According to r²SCAN on r²SCAN+rVV10 geometries, a surface Ru atom (bonded to 9 Ru, and to Cl of the adsorbate; level with the adsorbate-free surface's top heavy atom; one of 4 alike) beside the adsorbed product of the step WCl5 → WCl4* + Cl* on clean (0001) surface of ruthenium (surface concentration Γ = 0.99 nm⁻²) (remark: the product may have lower forms) has a ground-state Bader charge of Ru of 0.10 e, a Ru Bader charge (core-hole state, incl. hole charge) of -0.19 e and an initial-state Ru 3d5/2 CLS range over like atoms (max − min) of 0.07 eV.

According to r²SCAN on r²SCAN+rVV10 geometries, a surface Ru atom (bonded to H, 6 Al and 4 Ru, and to C of the adsorbate; level with the adsorbate-free surface's top heavy atom; one of 2 alike) beside intact adsorbed CoCp2 on bare RuAl (110) substrate (surface concentration Γ = 1.00 nm⁻²) (remark: partly dissociated, with a bond stretched by over 18%; at best metastable, as a reacted form is lower) has a ground-state Bader charge of Ru of -1.52 e and a Ru Bader charge (core-hole state, incl. hole charge) of -1.43 e.